We ran rev-vdW-DF2 on DyNaS2 (R-3m, rhombohedral) and found that its formation energy is -1.9 eV per atom.